An O atom (in HOZn; bonded to H and Zn, and to Zn of the surface; accepting an H bond from O) of the adsorbed product of the step O-ZnEt* + H2O → O-Zn(OH)* + C2H6 (earlier: ZnEt2 binds at O-H and loses Et as C2H6) on hydroxylated wurtzite ZnO(0001) (5.6 bridging OH/nm²) (coverage 0.92 per nm²) was studied in r²SCAN on r²SCAN+rVV10 geometries (remark: the slab has an unscreened polarization field; the product may have lower forms), where its O Bader charge (ground state) equals -1.27 e, its QTAIM charge of O in the presence of the core hole, including the hole's charge equals -0.81 e and its gain in QTAIM electron population of the adsorbate due to the core hole (exaggerates the charge transfer) equals 0.33.
Pt migration by the vacancy mechanism in RuAl (Pm-3m) (on Ru's site, paired with a vacancy of Ru) was studied in optB86b-vdW on r²SCAN geometries (remark: not checked against measurements; activation energies built on it missed their lab check), where its 3D migration barrier equals 2.30 eV and its maximum saddle-point energy of the dopant-moving jumps, with the lowest dopant–vacancy pair as zero equals 2.30 eV.